Calculated properties

a CoPd₂(110) slab (space group Immm, No. 71) (10.9 Å film) was studied in PBEsol+DMFT, where its long-time d-shell moment in the paramagnet (maximum over sites) equals 1.931 Bohr magnetons and its maximum short-time (τ = 0) d-shell moment equals 2.021 Bohr magnetons.
Within PBEsol+DMFT, neutral Mn on the Li site in LiCu₃MnSe₄ (space group P4̄3m, No. 215) (36-atom cell) is found to have a long-time d-shell moment in the paramagnet (maximum over sites) of 4.025 Bohr magnetons and a maximum short-time (τ = 0) d-shell moment of 4.120 Bohr magnetons.
Within PBEsol+DMFT, a Hg atom occupying an Au lattice site in Pd₂NiAu (space group P4/mmm, No. 123) (1 in 8) is found to have a long-time d-shell moment in the paramagnet (maximum over sites) of 0.826 Bohr magnetons and a maximum short-time (τ = 0) d-shell moment of 1.061 Bohr magnetons.
Within PBEsol+DMFT, an O atom occupying a N lattice site in Fe₆Ga₂N (space group P4/mmm, No. 123) (1 in 4) is found to have a long-time d-shell moment in the paramagnet (maximum over sites) of 2.170 Bohr magnetons and a maximum short-time (τ = 0) d-shell moment of 2.549 Bohr magnetons.
FePd₃Ni₂ (space group P2/m, No. 10) was studied in PBEsol+DMFT, where its long-time d-shell moment in the paramagnet (maximum over sites) equals 2.923 Bohr magnetons and its maximum short-time (τ = 0) d-shell moment equals 3.042 Bohr magnetons.
1T-VS₂ (space group P3̄m1, No. 164) was studied in PBEsol+DMFT, where its long-time d-shell moment in the paramagnet (maximum over sites) equals 0.452 Bohr magnetons and its maximum short-time (τ = 0) d-shell moment equals 1.835 Bohr magnetons.
Within PBEsol+DMFT, a ScCoH₃(100) slab (space group Cmcm, No. 63) (5.2 Å film) is found to have a long-time d-shell moment in the paramagnet (maximum over sites) of 0.813 Bohr magnetons and a maximum short-time (τ = 0) d-shell moment of 1.483 Bohr magnetons.
Ca₂Fe₂Ge₂N (space group C2/m, No. 12) was studied in PBEsol+DMFT, where its long-time d-shell moment in the paramagnet (maximum over sites) equals 0.266 Bohr magnetons and its maximum short-time (τ = 0) d-shell moment equals 1.820 Bohr magnetons.
Within PBEsol+DMFT, a Na atom occupying a Si lattice site in L21 MnFe₂Si (1 in 8) is found to have a long-time d-shell moment in the paramagnet (maximum over sites) of 2.654 Bohr magnetons and a maximum short-time (τ = 0) d-shell moment of 3.008 Bohr magnetons.
Within PBEsol+DMFT, V₆ZnHgN (space group I4/mmm, No. 139) is found to have a long-time d-shell moment in the paramagnet (maximum over sites) of 0.499 Bohr magnetons, a maximum short-time (τ = 0) d-shell moment of 1.996 Bohr magnetons and a quasiparticle mass renormalization of 1.520.
A W atom occupying a Mo lattice site in CsVMo₂O₈ (space group P3̄, No. 147) (1 in 6) was studied in PBEsol+DMFT, where its long-time d-shell moment in the paramagnet (maximum over sites) equals 1.871 Bohr magnetons and its maximum short-time (τ = 0) d-shell moment equals 2.124 Bohr magnetons.
Within PBEsol+DMFT, RbKTlFeO₄ (space group I4̄, No. 82) (remark: not the ground state) is found to have a long-time d-shell moment in the paramagnet (maximum over sites) of 4.617 Bohr magnetons and a maximum short-time (τ = 0) d-shell moment of 4.655 Bohr magnetons.
Within PBEsol+DMFT, a Nb₂Ir₂In(100) slab (space group P4/mbm, No. 127) (11.5 Å film) is found to have a long-time d-shell moment in the paramagnet (maximum over sites) of 0.310 Bohr magnetons, a maximum short-time (τ = 0) d-shell moment of 1.769 Bohr magnetons and a quasiparticle mass renormalization of 1.130.
Within PBEsol+DMFT, ZrNbRu₂ (space group Fm3̄m, No. 225) is found to have a long-time d-shell moment in the paramagnet (maximum over sites) of 0.158 Bohr magnetons, a maximum short-time (τ = 0) d-shell moment of 1.731 Bohr magnetons and a quasiparticle mass renormalization of 1.176.
Within PBEsol+DMFT, Hf₂Ni₂AlSb (space group I4̄2d, No. 122) is found to have a long-time d-shell moment in the paramagnet (maximum over sites) of 0.020 Bohr magnetons and a maximum short-time (τ = 0) d-shell moment of 1.008 Bohr magnetons.
ScMnRuSi2 (space group I-4m2) was studied in PBEsol+DMFT, where its long-time d-shell moment in the paramagnet (maximum over sites) equals 2.604 Bohr magnetons and its maximum short-time (τ = 0) d-shell moment equals 2.973 Bohr magnetons.
a V₂WMo₂(101̄1) slab (space group R3̄m, No. 166) (3.6 Å film) was studied in PBEsol+DMFT, where its long-time d-shell moment in the paramagnet (maximum over sites) equals 0.409 Bohr magnetons, its maximum short-time (τ = 0) d-shell moment equals 1.895 Bohr magnetons and its quasiparticle mass renormalization equals 1.228.
Within PBEsol+DMFT, a Cl atom occupying a Te lattice site (next to 3 Pd) in HfPdTe₄ (space group P3̄m1, No. 164) (1 in 16) is found to have a long-time d-shell moment in the paramagnet (maximum over sites) of 0.040 Bohr magnetons and a maximum short-time (τ = 0) d-shell moment of 0.849 Bohr magnetons.
A Ge atom occupying a Ni lattice site (site 3 of 3) in Ba₆Ni₅O₁₅ (space group R32, No. 155) (1 in 5) was studied in PBEsol+DMFT, where its long-time d-shell moment in the paramagnet (maximum over sites) equals 1.923 Bohr magnetons and its maximum short-time (τ = 0) d-shell moment equals 1.949 Bohr magnetons.
V2SnO6 (space group P-31m) was studied in PBEsol+DMFT, where its long-time d-shell moment in the paramagnet (maximum over sites) equals 0.729 Bohr magnetons and its maximum short-time (τ = 0) d-shell moment equals 1.560 Bohr magnetons.
δ-Ni₂Al₃ was studied in PBEsol+DMFT, where its long-time d-shell moment in the paramagnet (maximum over sites) equals 0.020 Bohr magnetons, its maximum short-time (τ = 0) d-shell moment equals 0.939 Bohr magnetons and its quasiparticle mass renormalization equals 1.101.
CuAg3Br2Cl6 (space group Cm) was studied in PBEsol+DMFT, where its long-time d-shell moment in the paramagnet (maximum over sites) equals 0.000 Bohr magnetons, its maximum short-time (τ = 0) d-shell moment equals 0.115 Bohr magnetons and its quasiparticle mass renormalization equals 1.000.
The (11-20) surface of CoNi (space group P-6m2) (4.9 Å film) was studied in PBEsol+DMFT, where its long-time d-shell moment in the paramagnet (maximum over sites) equals 1.664 Bohr magnetons and its maximum short-time (τ = 0) d-shell moment equals 1.892 Bohr magnetons.
Within PBEsol+DMFT, MnFeAl (space group P4/nmm, No. 129) is found to have a long-time d-shell moment in the paramagnet (maximum over sites) of 1.031 Bohr magnetons, a maximum short-time (τ = 0) d-shell moment of 2.035 Bohr magnetons and a quasiparticle mass renormalization of 2.138.
a monoclinic NiCo₂Se₄(001) slab (5.3 Å film) was studied in PBEsol+DMFT, where its long-time d-shell moment in the paramagnet (maximum over sites) equals 0.347 Bohr magnetons, its maximum short-time (τ = 0) d-shell moment equals 1.501 Bohr magnetons and its quasiparticle mass renormalization equals 1.367.
Within PBEsol+DMFT, a S atom occupying a F lattice site in SrMnF₆ (space group R3̄m, No. 166) (1 in 24) is found to have a long-time d-shell moment in the paramagnet (maximum over sites) of 2.953 Bohr magnetons and a maximum short-time (τ = 0) d-shell moment of 3.096 Bohr magnetons.
Within PBEsol+DMFT, a substitutional Ge atom in α-Co (space group P6₃/mmc, No. 194) (6.25% Ge) is found to have a long-time d-shell moment in the paramagnet (maximum over sites) of 0.660 Bohr magnetons and a maximum short-time (τ = 0) d-shell moment of 1.589 Bohr magnetons.
Within PBEsol+DMFT, a Ni atom occupying a Sn lattice site in chalcopyrite ZnSnP₂ (1 in 10) is found to have a long-time d-shell moment in the paramagnet (maximum over sites) of 0.173 Bohr magnetons and a maximum short-time (τ = 0) d-shell moment of 0.941 Bohr magnetons.
The (010) surface of CrMoAs2 (space group Pmc21) (6.2 Å film) was studied in PBEsol+DMFT, where its long-time d-shell moment in the paramagnet (maximum over sites) equals 0.446 Bohr magnetons, its maximum short-time (τ = 0) d-shell moment equals 2.044 Bohr magnetons and its quasiparticle mass renormalization equals 1.349.
Ni₅PdAgBi (space group Amm2, No. 38) was studied in PBEsol+DMFT, where its long-time d-shell moment in the paramagnet (maximum over sites) equals 0.302 Bohr magnetons, its maximum short-time (τ = 0) d-shell moment equals 1.004 Bohr magnetons and its quasiparticle mass renormalization equals 2.203.
A P atom occupying a S lattice site in Cu₃AlS₄ (space group I4̄2m, No. 121) (1 in 16) was studied in PBEsol+DMFT, where its long-time d-shell moment in the paramagnet (maximum over sites) equals 0.036 Bohr magnetons and its maximum short-time (τ = 0) d-shell moment equals 0.524 Bohr magnetons.
A Ni atom occupying a Co lattice site in Fe₂Co (space group I4/mmm, No. 139) (1 in 9) was studied in PBEsol+DMFT, where its long-time d-shell moment in the paramagnet (maximum over sites) equals 2.175 Bohr magnetons and its maximum short-time (τ = 0) d-shell moment equals 2.553 Bohr magnetons.